Crystal, System, Method, Remark, "Vertical transition level relative to the valence band maximum of Si0.5Ge0.5, q = 0 → -1 [eV]", Ionic relaxation energy in charge state -1 after a vertical transition from charge state 0 [eV], Mass-weighted structural difference between the equilibrium geometries in charge states 0 and -1 [amu^½ Å]
"H_i near the SiO2/Si0.5Ge0.5(001) interface, Si0.5Ge0.5 strained to Si", "0.4 Å from interface 2 in a-SiO2, bonded to 1 Si for q = +1 and to 1 Si for q = -1", HSE, one site in one model; its rebonding leaves an atom further out short of a bond; this method missed its lab check; includes rebonding, 0.65, 0.24, 2.9